Computed values

TaOI2 in C2/m / rev-vdW-DF2 / magnetization M 0.0 Bohr magnetons per atom
Zn2Sc3In5Sn2O18 in P3 / DFT (r2SCAN) / bulk elastic modulus 185 GPa